Computed values

Compound & Space group & Case & Method & Remark & Surface energy [J/m2] \\
\hline
NbNi2Zn3 & P4/mmm & (110) surface, 8.1 Å film & r2SCAN-L & doubtful: it includes the strain energy of another functional's geometry & 1.65 \\
BaSr2RhO5 & Immm & (100) facet, 5.7 Å thin film & SevenNet-0 (machine-learned potential) & - & 0.89 \\
Zr2TiCu & P4/mmm & (110) facet, 6.5 Å thin film & PET-MAD-S 1.6 (machine-learned potential) & - & 1.82 \\
K2PdS2 & Pbam & (100) surface, 6.8 Å film & HSE06 & - & 0.20 \\
SrZnSb2 & I4/mmm & (100) facet, 10.9 Å thin film & PET-OMat-S (machine-learned potential) & - & 0.50 \\
FeNiB2 & P2_1/m & (010) facet, 9.0 Å thin film & MACE-MPA-0 (machine-learned potential) & - & 2.58 \\
Y3Ag2Si4 & C2/m & (010) facet, 8.4 Å thin film & PET-OMat-S (machine-learned potential) & - & 1.13 \\
Pb3Sn2Se4Te & R3m & (11-20) surface, 8.6 Å film & r2SCAN+rVV10 & doubtful: it includes the strain energy of another functional's geometry & 0.37 \\
CrPtNi3 & C2/m & (100) facet, 6.3 Å thin film & HISS & doubtful: it includes the strain energy of another functional's geometry & 1.99 \\
ScNiAlN & P4/nmm & (100) facet, 8.3 Å thin film & PBEsol & - & 1.74 \\
Y5Cu4Ga & P4/mmm & (110) facet, 4.9 Å thin film & r2SCAN+D3(BJ) & doubtful: it includes the strain energy of another functional's geometry & 1.35 \\
ordered CsYS1.5Te0.5 & P3m1 & (11-20) facet, 10.3 Å thin film & HSE06 & - & 0.43 \\
strontium trisulfide (SrS3) & Aea2 & (010) facet, 4.0 Å thin film & LDA & doubtful: it includes the strain energy of another functional's geometry & 0.43 \\
Ca4IrPt & C2/c & (001) facet, 7.8 Å thin film & r2SCAN & - & 0.90 \\
Ru5AuGa6 & Immm & (001) facet, 19.1 Å thin film & r2SCAN+rVV10+SOC & doubtful: it includes the strain energy of another functional's geometry & 2.19 \\
NbP2 & C2/m & (010) surface, 6.5 Å film & vdW-DF3-opt2 & doubtful: it includes the strain energy of another functional's geometry & 2.10 \\
Ag2ZnSiO4 & I-4 & (100) facet, 12.4 Å thin film & MACE-MPA-0+D3(BJ) (machine-learned potential) & - & 0.99 \\
V2Ru & P-3m1 & (10-10) facet, 10.9 Å thin film & r2SCAN+D3(BJ)-ATM+SOC & - & 3.52 \\
TiNi2Al5 & I4/mmm & (100) facet, 9.8 Å thin film & PET-OMat-S (machine-learned potential) & - & 1.67 \\
Cs2PdTe2 & Immm & (010) facet, 16.4 Å thin film & HSE06 & - & 0.31 \\
barium hexafluorosilicate (BaSiF6) & Fm-3m & (110) facet, 12.1 Å thin film & optB88-vdW & - & 0.57 \\
TiNiGe2 & P4/nmm & (100) surface, 5.5 Å film & PBEsol & - & 1.89 \\
AuAg4 & I4/mmm & (110) surface, 8.1 Å film & EAM (force field) & - & 0.99 \\
Ti2TaSn & P4/mmm & (110) facet, 9.6 Å thin film & mBEEF & doubtful: it includes the strain energy of another functional's geometry & 1.73 \\
barium zincate (BaZnO2) & Pnma & (100) facet, 11.9 Å thin film & r2SCAN & - & 1.05 \\
V2WSi6 & C222 & (001) facet, 6.4 Å thin film & optB86b-vdW & doubtful: it includes the strain energy of another functional's geometry & 2.39 \\
Pt3Ag2 & I4/mmm & (110) surface, 3.9 Å film & r2SCAN+D3(BJ)+SOC & doubtful: it includes the strain energy of another functional's geometry & 2.07 \\
La3AuGa3Ge2 & P-62m & (10-10) surface, 6.3 Å film & vdW-DF2 & doubtful: it includes the strain energy of another functional's geometry & 0.66 \\
ordered Cd0.8Zn0.2S0.2Te0.8 & R3m & (11-20) facet, 8.9 Å thin film & HSE06 & - & 0.21 \\
Y4NbN5 & I4 & (100) facet, 11.2 Å thin film & HSE06 & doubtful: it includes the strain energy of another functional's geometry & 1.58 \\
Ta2MoCrN4 & P-6m2 & (11-20) surface, 5.7 Å film & PBEsol & doubtful & 2.43 \\
YAg8 & I4/mmm & (101) surface, 7.6 Å film & PET-OMat-S (machine-learned potential) & - & 0.81 \\